First-principles data

KPbP (space group Imma) by r2SCAN+rVV10 (remark: doubtful: it includes the strain energy of another functional's geometry) -> alloy formation enthalpy from the Fd-3m parent compounds KPb<sub>2</sub> and KP<sub>2</sub> -64.38 meV atom⁻¹